Simulation summary

With DD-PBE0 on HSE06 geometries, we obtain for a pair made of a substitutional C impurity at the N site and a substitutional Li impurity at the Al site in wurtzite AlN (charge 0, spin 1/2, about Cs symmetry, nucleus: N with 4 Al at 1.86 to 1.88 Å, 2.79 Å from the atom with the most spin, mean of 2 alike) (remark: this charge is never the stable one) an isotropic ¹⁴N hyperfine coupling a of 2.28 MHz, an axial ¹⁴N hyperfine coupling b (A∥ = a + 2b) of 1.57 MHz, a quadrupole coupling eQVzz/h of ¹⁴N of 0.51 MHz and a net spin on the atom (in its Voronoi cell) of 0.025 electrons.
With PBEsol on HSE06 geometries, we obtain for a substitutional K impurity at the Ga site in wurtzite GaN (charge -1, spin 1/2, about Cs symmetry, nucleus: N with 4 Ga at 1.93 to 1.96 Å, 2.81 Å from the atom with the most spin, mean of 2 alike) an isotropic ¹⁴N hyperfine coupling a of 3.19 MHz, an axial ¹⁴N hyperfine coupling b (A∥ = a + 2b) of 2.48 MHz, a quadrupole coupling eQVzz/h of ¹⁴N of -0.27 MHz and a net spin on the atom (in its Voronoi cell) of 0.045 electrons.
With PBEsol on HSE06 geometries, we obtain for a pair made of antisite N on the B sublattice and a vacant B site in h-BN (at the measured lattice, charge 0, spin 1/2, about Cs symmetry, nucleus: N with 3 N at 1.23 to 1.39 Å, part of the defect, 3.92 Å from the atom with the most spin) an isotropic ¹⁴N hyperfine coupling a of -0.56 MHz, an axial ¹⁴N hyperfine coupling b (A∥ = a + 2b) of 0.22 MHz, a quadrupole coupling eQVzz/h of ¹⁴N of 1.73 MHz and a net spin on the atom (in its Voronoi cell) of -0.002 electrons.
With r2SCAN on HSE06 geometries, we obtain for a substitutional Tc impurity at the Si site in β-Si$_3$N$_4$ (charge +2, spin 1/2, about Cs symmetry, nucleus: N with 2 Si at 1.78 to 1.81 Å and 1 Tc at 1.82 Å, 1.82 Å from the atom with the most spin, mean of 2 alike) (remark: in a test radical the isotropic part was over 25% off the all-electron value) an isotropic ¹⁴N hyperfine coupling a of -2.58 MHz and an axial ¹⁴N hyperfine coupling b (A∥ = a + 2b) of 1.87 MHz.